Simulation summary

* MgIrGa (space group #107): DFT (PBEsol) cell volume per atom 15.0 Å³/atom
* In₅Al₂As₄P₃ (space group #160), under +6.75% shear between [11̄00] and [0001]: AK13 calculated direct gap E_g,dir 1.232 eV